DFT results

With r2SCAN, we obtain for the (001) facet of orthorhombic SrSc2S4 [Pnma, #62] (S-terminated, with Sr beneath, from the bulk band edges) an electron affinity of 4.06 eV.
Calculations on the (20-1) surface of AsTeSe [C2/m] (ending in Se over Te, from the bulk band edges) with HSE06 yield an electron affinity of 4.10 eV.
Calculations on the (011) facet of orthorhombic CaYCuSe3 [Cmcm, #63] (Cu-terminated, with Se beneath, from the bulk band edges) with HSE06 yield an electron affinity of 4.31 eV.
With r2SCAN+rVV10, we obtain for the (001) facet of orthorhombic CsSeCN [Pnma, #62] (Se-terminated, with Cs beneath, from the bulk band edges) an electron affinity of 1.16 eV.
Calculations on the (210) facet of cubic Cd3BeTe4 [P-43m, #215] (terminated by Be (out of CdBe), with Te, half a plane of Cd and Te beneath, from the bulk band edges) with r2SCAN+rVV10 yield an electron affinity of 3.67 eV.
Calculations on the (110) facet of orthorhombic Mg3WN4 [Pmn2_1, #31] (Mg-terminated, with N and Mg beneath, from the bulk band edges) with r2SCAN yield an electron affinity of 0.79 eV.
With HSE06, we obtain for the (100) facet of orthorhombic Na5MnO4 [Pmn2_1, #31] (Na-terminated, with Na and O beneath, from the bulk band edges) an electron affinity of 0.93 eV.
With r2SCAN+rVV10, we obtain for the (116) facet of tetragonal Ga2AlSb3 [I-4m2, #119] (Ga2AlSb3-terminated, with Ga2AlSb3 beneath, from the bulk band edges) an electron affinity of 3.96 eV.
Calculations on the (11-20) facet of γ-MnS [P6_3mc, #186] (MnS-terminated, with MnS beneath, from the bulk band edges) with HSE06 yield an electron affinity of 2.98 eV.
With HSE06, we obtain for the (010) surface of CsEuBr3 [Pnma] (ending in half a plane of CsBr over Br, from the bulk band edges) an electron affinity of 1.22 eV.
Calculations on the (110) facet of tetragonal GaAlTeO6 [P4_2nm, #102] (terminated by 3 O, with Ga2Al2Te2O6 beneath, from the bulk band edges) with HSE06 yield an electron affinity of 5.59 eV.
With r2SCAN+rVV10, we obtain for the (110) surface of Ba3ZrS5 [I4/mcm] (ending in Ba2S2 over BaS2, from the bulk band edges) an electron affinity of 2.82 eV.